Calculations on tungsten carbide (WC) in P-6m2 (WC-type structure, under a constant hydrostatic pressure of 4 GPa, in shear on (0001) along [1-100], other stresses relaxed, stress and strain counted from the hydrostatic state) with DFT (r2SCAN) yield a separation of the tungsten–carbon neighbours most extended by the load when sheared to 0% strain of 2.192 Å, a separation of the tungsten–carbon neighbours most extended by the load when sheared to 1.4% strain of 2.208 Å, a separation of the tungsten–carbon neighbours most extended by the load when sheared to 3.5% strain of 2.233 Å, a separation of the tungsten–carbon neighbours most extended by the load when sheared to 7% strain of 2.280 Å, a separation of the tungsten–carbon neighbours most extended by the load when sheared to 10.5% strain of 2.340 Å and a separation of the tungsten–carbon neighbours most extended by the load when sheared to 12.2% strain of 2.379 Å.